DFT results

formula	case	functional	remark	Arrhenius E_des for intact molecular desorption at 250 °C [eV]	decadic logarithm of the molecular desorption rate constant in s⁻¹ at 150 °C	decadic logarithm of the molecular desorption rate constant in s⁻¹ at 250 °C	decadic logarithm of the molecular desorption rate constant in s⁻¹ at 350 °C
methylated a-SiO₂ slab modeling SiOCH, bearing 2.8 Si-CH₃ groups and 1.4 OH groups per nm²	RuO4 adsorbed on a full inhibitor layer of (dimethylamino)trimethylsilane (bound by SiMe3(NMe2) + H* → SiC3H9* + C2H7N; 0.7 per nm²), lateral cell area: 1.45 nm²	transition-state theory on HSE06-D3(BJ)//r2SCAN+rVV10	not checked against measurements; one patch of a glass that a learned potential made; the slab may have a lower form; with estimated vibrations	0.57	8.5	9.9	10.7
amorphous Si₃N₄ surface with 4.3 NH₂ nm⁻² and 4.3 NH nm⁻²	(2,4-dimethylpentadienyl)(ethylcyclopentadienyl)ruthenium adsorbed on a full inhibitor layer of butanal (bound by butanal → C4H8O*; 0.9 per nm²), lateral cell area: 1.16 nm²	transition-state theory on optB88-vdW//r2SCAN+rVV10	not checked against measurements; crowded by its periodic images; one patch of a glass that a learned potential made; the slab has a lower form; with estimated vibrations	1.17	4.9	7.6	9.4